barium strontium vanadium oxide (Ba3SrV2O8) in Amm2, #38; r²SCAN; mean distance from Ba to its 9 nearest neighbours: 2.762 Å